With r²SCAN, we obtain for a Ga atom (bonded to 4 O; 3.30 Å from the defect) at an O vacancy holding two H (charge 0; as two H on metals; the missing O was bonded to 1 In, 1 Ga and 1 Zn; nearest metals Zn at 2.6 Å, In at 2.6 Å, Ga at 2.7 Å, Zn at 2.9 Å and Zn at 3.2 Å) in amorphous InGaZnO4 of low density (5.53 g/cm³) (remark: not checked against measurements; a learned potential made the glass; with the core hole its sign may differ) an initial-state ΔBE(Ga 1s) vs. the Ga mean in the defect-free film of -0.16 eV and an initial-state Ga 1s core-level shift (CLS) from the same atom's binding energy in the pristine structure of -0.07 eV.